Computed values

Within r²SCAN+rVV10, an orthorhombic CsS(011)/hexagonal WSe₂(0001) junction is found to have a work of separation (WoS) of 0.242 J m-2, a minimum distance across the interface d_min of 3.60 Å and a potential step due to the interface dipole of -1.03 eV. a trigonal V₆C₅(0001)/tetragonal WSi₂(110) junction was studied in r²SCAN+rVV10, where its work of separation (WoS) equals 4.37 J m-2, its minimum distance across the interface d_min equals 1.93 Å and its contact potential difference equals 1.08 eV. Within r²SCAN+rVV10, a tetragonal TaRu(110)/monoclinic In₂Ge₂O₇(111) junction is found to have a minimum distance across the interface d_min of 2.08 Å and a potential step due to the interface dipole of 0.334 eV. Within r²SCAN+rVV10 with HSE06 band edges, WS₂ monolayer/Fe(110) (remark: this method failed a lab check: a barrier's change between two contacts, against spectra) is found to have a φ_Bn of 0.779 eV and a φ_Bp of 1.29 eV. Within r²SCAN, NiNaSbO₄ (space group Imma) is found to have a highest magnetic moment on any atom of 1.65 μ_B, a net magnetization of 0.00 T and an energy advantage of parallel spin alignment over the best alternative arrangement of -7 meV per magnetic atom. Within r²SCAN+rVV10, Cmcm Pd3S(001) on Fd-3m HfW2(110) is found to have a work of separation (WoS) of 5.08 J m-2, a minimum distance across the interface d_min of 2.39 Å and a contact potential difference of 0.890 eV. a hexagonal Hf(101̄1)/tetragonal CuAlS₂(101) junction was studied in r²SCAN+rVV10, where its minimum distance across the interface d_min equals 2.55 Å and its potential step due to the interface dipole equals -0.333 eV. a cubic ZrOS(110)/rhombohedral RbLuO₂(0001) junction was studied in r²SCAN+rVV10, where its work of separation (WoS) equals 0.367 J m-2, its minimum distance across the interface d_min equals 2.99 Å and its potential step due to the interface dipole equals 2.55 eV. Within r²SCAN+rVV10 with HSE06 band edges, I-43m Li3NbO4(100) on I4/mmm Ba2SnO4(001) is found to have a VBO (film relative to the substrate) of -0.939 eV and a CBO (film relative to the substrate) of 0.123 eV. Within r²SCAN+rVV10, I4/mmm SnF4(001) on F-43m SiGe(110) is found to have a work of separation (WoS) of 1.47 J m-2, a minimum distance across the interface d_min of 1.62 Å and a potential step due to the interface dipole of 2.39 eV. the Ba/ZnTe(001) interface was studied in r²SCAN, where its interfacial energy equals -4.39 J m-2. the Si₀.₆₈₇₅Ge₀.₃₁₂₅/Si₀.₁₅₆₂₅Ge₀.₈₄₃₇₅ heterojunction, coherently strained to (001)-oriented Si₀.₅Ge₀.₅ was studied in HSE06+SOC, where its CBO (second layer relative to the first layer) equals 0.373 eV, its VBO (first layer relative to the second layer) equals -0.471 eV, its computed energy gap of the first layer equals 0.893 eV and its computed energy gap of the second layer equals 0.794 eV. an Al₃Lu/a-ZrO₂ stack was studied in r²SCAN (remark: a learned potential made the glass), where its vacuum work function of the electrode cleaved from the insulator equals 3.64 eV and its unrelaxed W_sep equals 2.30 J m-2. Within r²SCAN, the Ca/GaSb(110) interface is found to have an interfacial energy of -2.70 J m-2. Within r²SCAN+rVV10 with HSE06 band edges, Pnma SrCaSi(101) on P63/mmc BaAgP(10-10) is found to have a VBO (film relative to the substrate) of -0.430 eV and a CBO (film relative to the substrate) of -0.324 eV. Within r²SCAN+rVV10, a cubic RuAl(110)/orthorhombic GdGaO₃(100) junction is found to have a minimum distance across the interface d_min of 1.84 Å and a potential step due to the interface dipole of 0.941 eV.